barium calcium scandium antimonide Ba2CaScSb2 (space group P-4m2, No. 115) / HSE (remark: without LO-TO splitting) / highest-frequency Γ mode without LO–TO splitting 217 cm-1
intermetallic LiTiPtTl (space group F-43m, No. 216) / MACE-MPA-0 (machine-learned potential) / polycrystalline longitudinal elastic wave velocity vl 4.230 km/s / polycrystalline shear wave velocity 2.084 km/s / elastic Debye temperature θD 274.2 K
cubic tetranickel nitride / mBEEF / E_form 0.15 eV per atom
lead molybdenum fluoride PbMoF6 (space group R-3, No. 148) / r²SCAN (remark: doubtful: it relaxed to a cell whose proportions differ from the given one's by over 8%) / mean atomic volume 16.8 Å^3/atom
ZrPdGe (space group P-6m2) / SCAN / mean atomic volume 17.0 Å^3/atom
delafossite PdCoO2 (space group R-3m, No. 166), at 10 GPa / SevenNet-l3i5 (machine-learned potential) / mean atomic volume 10.9 Å^3/atom
In2Au3Sb5 (space group R3m) / r²SCAN / E_form 0.04 eV per atom
BaCaBiSbO6 (space group R3, No. 146) / HSE / E_form -2.07 eV per atom
intermetallic LaRuGa5 (space group P4/mmm, No. 123) / PET-OMAD-S (machine-learned potential) / B0 88 GPa
intermetallic Li2HfZn3 (space group P4/mmm, No. 123) / HSE / mean atomic volume 16.0 Å^3/atom
Zr3Ti5N4 (space group Imm2) / HSE / polycrystalline longitudinal elastic wave velocity vl 7.866 km/s / polycrystalline shear wave velocity 4.449 km/s / elastic Debye temperature θD 618.4 K
ordered In0.4Al0.6As (space group R-3m, No. 166) / MACE-MPA-0 (machine-learned potential) / B0 73 GPa